Calculated properties

[HSE06] Mg2Cd3S3Te2 in R3m, #160, +1.6% uniaxial strain along [11-20], other dimensions held: minimum optical phonon frequency ω_min at the Γ point (imaginary modes negative) = 27.14 cm⁻¹
[HSE06] Sc7InO12 in Pm (remark: doubtful): orientationally averaged effective hole mass (harmonic average) = 1.020 mₑ
[PBEsol] RuPSe in P21/c, #14: calculated bandgap = 0.31 eV
[r2SCAN] CdAlGaSe2Te2 in C2, #5: calculated bandgap = 1.96 eV
[rVV10] Hf3TaSe6Te2 in P2/m: V/N = 26.4 Å³ per atom
[PBEsol] Ba2La2O2Se3 in C2/m (remark: doubtful): orientationally averaged effective hole mass (harmonic average) = 0.637 mₑ
[LDA] Cd2Mg3S3Se2 in R3m (remark: without LO-TO splitting): highest Γ-point phonon frequency = 370 cm⁻¹
[r2SCAN] Pb3Se2Te in P-3m1, #164: V/N = 31.2 Å³ per atom
[r2SCAN] Ni3FeAl4 in P4/mmm, #123: C33 = 203.3 GPa, C44 = 136.5 GPa, Poisson's ratio (Voigt–Reuss–Hill average) = 0.314, longitudinal wave velocity of the polycrystalline aggregate = 6.846 km/s, transverse elastic wave velocity in the polycrystal = 3.562 km/s, elastic-constant Debye temperature TD = 523.2 K
[PET-OMat-S (machine-learned potential)] Ga4P2AsSb in P3m1, #156: Hill shear modulus = 34.65 GPa, Young's modulus E in the Hill approximation = 87.06 GPa, C11 = 104.9 GPa, C12 = 38.14 GPa, C13 = 30.08 GPa, C33 = 130.9 GPa
[PET-OMAD-S (machine-learned potential)] CuBTe2 in I-42d: formation enthalpy = 0.16 eV atom⁻¹
[r2SCAN] tin sesquioxide in P21/c, #14: ε(0) = 17.3
[PBEsol] ordered CdS0.75Te0.25 in P3m1, #156 (remark: doubtful): κ_lat ⊥ c at room temperature = 4.210 W m⁻¹ K⁻¹
[r2SCAN] rock-salt HfN in Fm-3m, +1.8% shear strain between [001] and [110]: minimum optical phonon frequency ω_min at the Γ point (imaginary modes negative) = 491.6 cm⁻¹
[SevenNet-l3i5 (machine-learned potential)] Li2ScRhO4 in P2/m, #10: minimum optical phonon frequency ω_min at the Γ point (imaginary modes negative) = 84.94 cm⁻¹
[PET-OMat-S (machine-learned potential)] Zr2RuSi2 in Immm, +1% uniaxial strain along [001]: energy difference ΔE with respect to the unstrained lattice = 1.319 meV per atom, longitudinal stress in uniaxial tension (+) or compression (−) = 2.498 GPa
[PBEsol] InSn in P4/mmm, #123, +1% uniaxial strain along [100] (remark: doubtful: the k-mesh, or the interpolation on it, may be too coarse): minimum optical phonon frequency ω_min at the Γ point (imaginary modes negative) = 26.00 cm⁻¹
[HSE06] Sn2PtSe6 in P-3m1, #164: calculated bandgap = 0.49 eV
[DD-r2SCANH] AlSiO3 in P-31m: calculated bandgap = 6.58 eV
[SevenNet-0+D3(BJ) (machine-learned potential)] Zn2SiO4 in Cmc21: formation enthalpy = -1.91 eV atom⁻¹; vs expt.: Zn2SiO4 (willemite, R-3): formation enthalpy = -1584 kJ/mol (298 K)
[PBEsol] MgSiF6 in R-3 (remark: without LO-TO splitting): highest Γ-point phonon frequency = 711 cm⁻¹
[r2SCAN] Al2PAs in R3m, +1.5% biaxial strain in the (0001) plane: V/N = 22.1 Å³ per atom
[HSE06] Ba4MgZn3Ge4 in I-42m, #121 (remark: without LO-TO splitting): highest Γ-point phonon frequency = 261 cm⁻¹
[HSE12] Cs2RbRhF6 in R-3, #148: calculated bandgap = 5.48 eV